DFT results

Within DFT-r2SCAN, tetragonal Y2RhNi (#123) (remark: without LO-TO splitting) is found to have a highest zone-center phonon of 203 cm⁻¹.
Within MACE-MPA-0 (machine-learned potential), cubic Ti3Cu (#225) is found to have a shear modulus (Hill average) of 31.88 GPa, a Young's modulus (Hill average) of 86.64 GPa, an elastic constant C11 of 123.0 GPa, an elastic constant C12 of 91.99 GPa, an elastic constant C44 of 51.40 GPa and a Poisson's ratio (Hill average) of 0.359.
Within PET-MAD-S 1.6 (machine-learned potential), rhombohedral Ga3Al4P6Sb (#160) is found to have a shear modulus (Hill average) of 43.07 GPa, a Young's modulus (Hill average) of 108.4 GPa, an elastic constant C11 of 138.4 GPa, an elastic constant C12 of 46.14 GPa, an elastic constant C13 of 37.38 GPa and an elastic constant C33 of 154.4 GPa.
Within DFT-HSE06, EuNi2Si2 (I4/mmm) is found to have a calculated band gap of 0.00 eV.
tetragonal CuInSnSe4 (#82) was studied in DFT-r2SCAN, where its volume equals 27.1 Å³ per atom.
Within vdW-DF2, C15b MgLaNi4 is found to have a formation energy of -0.38 eV per atom.
Within DFT-PBEsol, orthorhombic LuNbO4 (#36) is found to have a transverse speed of sound in a polycrystal of 2.921 km/s and an elastic Debye temperature of 411.5 K.
tetragonal RuNiCuAl3 (#99) was studied in DFT-HSE06, where its elastic constant C33 equals 196.0 GPa, its elastic constant C44 equals 106.5 GPa, its Poisson's ratio (Hill average) equals 0.276, its longitudinal speed of sound in a polycrystal equals 6.424 km/s, its transverse speed of sound in a polycrystal equals 3.575 km/s and its elastic Debye temperature equals 506.9 K.
Within DFT-HSE06, monoclinic KTlTeSe4 (#8) is found to have a calculated band gap of 1.32 eV.
tetragonal LaPtIn3 (#107) (-1% biaxial strain in the (001) plane) was studied in DFT-r2SCAN, where its volume equals 24.7 Å³ per atom.
KRbAgRhF6 (F-43m) was studied in WC, where its electron effective mass equals 0.93 electron masses.
Within DFT-r2SCAN, orthorhombic TiNb5 (#65) (at 5 GPa) is found to have a calculated band gap of 0.00 eV.
Within DFT-r2SCAN, orthorhombic Rb3K3OTe2 (#42) is found to have a lattice constant a of 10.74 Å, a lattice constant b of 11.04 Å, a lattice constant c of 10.89 Å, a density of 3.316 g/cm³ and a mean distance to the nearest neighbour of 2.838 Å.
Within PBEsol+DMFT, cubic LiNi4Sb (#216) is found to have a calculated band gap of 0.00 eV.
tetragonal Y3Rh2Ag (#123) (+1.5% biaxial strain in the (001) plane) was studied in SOGGA, where its volume equals 20.6 Å³ per atom.
Within HSE12s, orthorhombic BaSrSnGe (#38) (remark: without LO-TO splitting) is found to have a highest zone-center phonon of 174 cm⁻¹.